| Crystal | Symmetry | System | Functional | Average nearest-neighbor distance ⟨d$_{NN}$⟩ [Å] | Film thickness (nucleus to nucleus) [Å] | Shortest nearest-neighbor distance [Å] |
|---|---|---|---|---|---|---|
| ZnRh$_2$Ir | I$\bar{4}$m2 | (100) face, 3.8 Å thick film | r2SCAN | 2.529 | 2.496 | 2.460 |